DFT results

r²SCAN predicts that the (0001) surface of Nd4TiSn3O14 in R-3m has a γ_surf of 1.32 J m⁻².